Ni Σ5(310) with Ta by PBE → work of separation 4.20 J m⁻², segregation energy E_seg -1.11 eV per solute, grain-boundary embrittlement energy E_emb -0.808 eV per solute, segregation energy for the most loosely bound solute -1.11 eV
GaP doped to 10^17.6 cm⁻³ with zinc, grown at 900 °C in 10^−2 bar of hydrogen with the anion chemical potential a fraction 0.3 of the way from the anion-poor to the anion-rich limit, and subsequently annealed at 500 °C by HSE (33% exact exchange) with charged-cell correction → acceptor ionization energy 0.0474 eV
dihafnium sulfide in No. 194 by r²SCAN → total magnetic moment per atom 0.0 Bohr magnetons per atom
Ni6HfSb in No. 225 by r²SCAN → ρ_calc 10.80 g/cm³, decomposition energy (negative if stable) 77 meV atom⁻¹, cohesive energy per atom 4.84 eV/atom, electronic density of states at the Fermi level N(E_F) 0.62 per eV per atom